DFT results

EAM (force field) run on ordered Mo₀.₂₅W₀.₇₅ (space group Fm3̄m) finished: bulk modulus = 292 GPa
hybrid DFT (HSE06) run on Ag₃Ca₄Mg (space group P4/mmm), neutral magnesium-on-calcium antisite, simulation box of 32 atoms finished: density of states within about 0.4 eV of the Fermi level = 0.590 states/eV per atom
AM05 run on antifluorite Mg2Ge (space group Fm-3m), Hf substituting for Mg, 1 in 16 (remark: doubtful) finished: substitution energy = 0.75 eV
r2SCAN+SOC run on ordered Hf₀.₅Ti₂.₅N₂ (space group P1̄), neutral missing nitrogen atom (next to 1 Hf and 5 Ti), simulation box of 30 atoms finished: density of states within about 0.4 eV of the Fermi level = 0.584 states/eV per atom
MACE-MPA-0 (machine-learned potential) run on ordered In₀.₈Al₀.₂N (space group I4̄m2) finished: bulk modulus = 128 GPa
hybrid DFT (HSE06) run on AuMgP (space group P3m1), neutral missing phosphorus atom (7-fold site), simulation box of 24 atoms (remark: doubtful) finished: density of states within about 0.4 eV of the Fermi level = 0.176 states/eV per atom
hybrid DFT (HSE06) run on AlAs₄In₅P₂ (space group P1), tin substituting for indium (site 1 of 5), 1 out of 15 finished: calculated gap between filled and empty levels = 0.000 eV
hybrid DFT (HSE06) run on copper germanium telluride(010) surface (space group Imm2), 18.8 Å thick film finished: work function = 4.80 eV